DFT-PBE run on Ti2HfMoC4 in P2/m finished: shortest Mo–neighbor distance in the first coordination shell = 2.203 Å, largest Mo–ligand distance in the first coordination shell = 2.209 Å
PBE+D3(BJ) run on ordered W0.5Mo0.5Se0.25Te1.75 in Pm finished: shortest Mo–neighbor distance in the first coordination shell = 2.531 Å, largest Mo–ligand distance in the first coordination shell = 2.847 Å
DFT-PBEsol run on Mo4GaSe4S4 in Cm finished: shortest Mo–neighbor distance in the first coordination shell = 2.325 Å, largest Mo–ligand distance in the first coordination shell = 2.915 Å
DFT-r2SCAN run on W2Mo2Ru3Rh in Pm finished: shortest Mo–neighbor distance in the first coordination shell = 2.719 Å, largest Mo–ligand distance in the first coordination shell = 2.764 Å